r2SCAN+rVV10 gives P6422 TaSi2(0001) on P63mc CdSe(10-10) (remark: this method failed a lab check: work of separation) an interface separation energy of 1.27 J/m2.